crystal	case	theory	remark	result
(2×1) Si(100) with H on every dimer atom, one each	etch step (*Si)SiCl3 + Cl2(g) → *SiCl + SiCl4(g) (Cl2 breaking the last Si-Si back bond; once the site has reacted with 2 HCl), A = 1.18 nm² per surface cell	rev-vdW-DF2//r²SCAN+rVV10	not checked against measurements	adsorption energy before reaction (negative if bound) -0.27 eV; reaction energy (from the separated reactants to the separated products, at the best site found) -3.08 eV
α-cristobalite SiO2(101) with 4.9 Q3 silanols (single Si-OH) per nm²	reaction O-SiH2I* + H2O → O-SiH2(OH)* + HI (co-reactant's ligand exchange; following O-H* + SiH2I2 → O-SiH2I* + HI; the grafted Si is bonded to one O of the surface), lateral cell area of 1.63 nm²	r²SCAN+rVV10	not checked against measurements	adsorption energy before reaction (negative if bound) -0.74 eV; reaction energy (from the separated reactants to the separated products) -0.46 eV; reaction energy (from the separated reactants to the adsorbed products, before desorption) -0.75 eV; desorption energy of the gaseous product 0.29 eV